First-principles data

1. atokite (Pd3Sn), -0.75% biaxial strain parallel to (111): HSE06 strain energy per atom 0.981 meV atom⁻¹, direction-averaged in-plane stress σip (positive for tension) -1.497 GPa
2. Mg2Ta2IBr7 in Cm, in the unit cell of Mg2V2IBr7: r2SCAN+D3(BJ) average nearest-neighbor distance 2.627 Å, average distance from the Ta site to its 6 nearest neighbors 2.714 Å
3. NbMo in Amm2: HSE06 theoretical energy gap 0.00 eV
4. Hf4AsGaN2 in P-6m2, in the unit cell of Hf4AuGaN2: r2SCAN basal-plane ρe-ph at 300 K 41.23 uOhm cm, ρph(300 K) along c 75.48 uOhm cm, λ 0.582, electron mean free path (EMFP) at 300 K 4.279 nm
5. In2ZrF6 in P-3m1: optB88-vdW volume 17.4 A^3/atom
6. MnAs2 in Pnnm: PBEsol (remark: without LO-TO splitting) highest phonon wavenumber at q = 0 (without LO–TO splitting) 349 cm^-1
7. Ta6AgSn in Pm-3: TPSS (remark: doubtful: the average over energy may be far from the value at the Fermi level itself, and can even change the other way) DOS within ~0.2 eV of EF 1.426 states/eV per atom
8. AlGa2NAs2 in Imm2, ε_[100] = +2.25%, uniaxial: PBEsol volume 18.1 A^3/atom
9. InGa2Al3As6 in P3m1: HSE06 (remark: doubtful: the cell isn't fully relaxed) theoretical energy gap 1.42 eV
10. InB3N4 in P-43m, +1% biaxial strain parallel to (111): LDA theoretical Eg (direct) 3.289 eV
11. LaFBrI in R3m: DD-PBE0 theoretical Eg (direct) 4.955 eV
12. MnPb2 in I4/mcm: PBEsol volume 22.7 A^3/atom
13. PdInSn in Ima2: r2SCAN volume 20.5 A^3/atom
14. ZrTi3N4O2 in Amm2: PBEsol (remark: doubtful: it relaxed to a cell whose proportions differ from the given one's by over 8%) average electronic part of the relative permittivity 8.265, directionally averaged long-wavelength refractive index 2.875
15. In5AlN6 in P31m: PET-OMat-S (machine-learned potential) volume 15.0 A^3/atom
16. Fr2CuAgS4 in Amm2: PBEsol (remark: doubtful) average electronic part of the relative permittivity 5.735, directionally averaged long-wavelength refractive index 2.395